Computed values

DFT-r2SCAN gives BeInAl2AsSe4 (P1, triclinic) a ΔE_f of -0.82 eV/atom.